gas-phase dissociative electron attachment e⁻ + AsH2(NEtMe) → AsH2⁻ + NEtMe by PBE0-D3(BJ)//ωB97X-D3(BJ) (remark: not checked against measurements) → thermochemical threshold energy at 0 K 0.97 eV
gas-phase dissociative ionization e⁻ + nacnac → CH3NC(CH3)CHC(CH3)NCH2⁺ + H + 2 e⁻, parent molecule: the neutral radical of the N,N'-dimethyl-2,4-pentanediiminato ligand by r2SCAN-D4//ωB97X-D3(BJ) (remark: not checked against measurements) → thermochemical threshold energy at 0 K 9.41 eV
gas-phase dissociative ionization e⁻ + Ni(vtms)(CO)2 → Ni(CO)2⁺ + SiMe3(vinyl) + 2 e⁻, vtms: vinyltrimethylsilane by r2SCAN-D4//ωB97X-D3(BJ) (remark: not checked against measurements; the double hybrid and the other functionals disagree) → thermochemical threshold energy at 0 K 10.07 eV
gas-phase dissociative ionization e⁻ + Ti(OEt)3 → Ti(OEt)2⁺ + OEt + 2 e⁻ by PBE0-D3(BJ)//ωB97X-D3(BJ) (remark: not checked against measurements; a structure keeps a stray imaginary mode) → thermochemical threshold energy at 0 K 10.67 eV
gas-phase dissociative electron attachment e⁻ + TiCpBr2 → TiCpBr + Br⁻ by PBE0-D3(BJ)//ωB97X-D3(BJ) (remark: not checked against measurements) → thermochemical threshold energy at 0 K 0.48 eV
the gas-phase dissociative ionization e⁻ + FeCl2(CO)2 → FeCl(CO)2 + Cl⁺ + 2 e⁻ by PBE0-D3(BJ)//ωB97X-D3(BJ) (remark: not checked against measurements; a ground state's spin is unsure) → thermochemical threshold energy at 0 K 16.25 eV
OH⁺ + Si(OH)3 + 2e⁻ fragmentation channel of gas-phase Si(OH)4 under electron impact by B2GP-PLYP-D3(BJ)//ωB97X-D3(BJ) (remark: not checked against measurements) → thermochemical threshold energy at 0 K 18.75 eV
Al(NH2)2 + Cl⁺ + 2e⁻ channel in the electron ionization of gas-phase AlCl(NH2)2 by PBE0-D3(BJ)//ωB97X-D3(BJ) (remark: not checked against measurements) → thermochemical threshold energy at 0 K 18.09 eV
the gas-phase dissociative ionization e⁻ + Hf(NCO)3 → Hf(NCO)2 + NCO⁺ + 2 e⁻ by PBE0-D3(BJ)//ωB97X-D3(BJ) (remark: not checked against measurements) → thermochemical threshold energy at 0 K 17.11 eV
the gas-phase dissociative ionization e⁻ + SbCl3(NH3) → SbCl2(NH3) + Cl⁺ + 2 e⁻ by ωB97M-V//ωB97X-D3(BJ) (remark: not checked against measurements) → thermochemical threshold energy at 0 K 16.43 eV
gas-phase ion-pair formation e⁻ + Zn(NHMe)2 → Zn(NHMe)⁻ + NHMe⁺ (rearranged) + e⁻ by PBE0-D3(BJ)//ωB97X-D3(BJ) (remark: not checked against measurements) → thermochemical threshold energy at 0 K 8.01 eV
gas-phase dissociative ionization e⁻ + Ta(NEt)I3 → TaI3 + NEt⁺ (rearranged) + 2 e⁻ by r2SCAN-D4//ωB97X-D3(BJ) (remark: not checked against measurements; a ground state's spin is unsure) → thermochemical threshold energy at 0 K 13.02 eV
gas-phase dissociative ionization e⁻ + Ru(EtCp)(CO) → Ru(CO)⁺ + EtCp + 2 e⁻ by ωB97M-V//ωB97X-D3(BJ) (remark: not checked against measurements) → thermochemical threshold energy at 0 K 10.98 eV
gas-phase dissociative electron attachment e⁻ + SnMeF2 → SnMeF⁻ + F by CCSD(T)//ωB97X-D3(BJ) (remark: not checked against measurements) → thermochemical threshold energy at 0 K 2.65 eV
gas-phase dissociative ionization e⁻ + AlMe2(PH3) → AlMe(PH3) + CH3⁺ + 2 e⁻ by B2GP-PLYP-D3(BJ)//ωB97X-D3(BJ) (remark: not checked against measurements) → thermochemical threshold energy at 0 K 11.90 eV
gas-phase dissociative electron attachment e⁻ + GeMe3(NH2) → GeMe3⁻ + NH2 by ωB97M-V//ωB97X-D3(BJ) (remark: not checked against measurements) → thermochemical threshold energy at 0 K 2.57 eV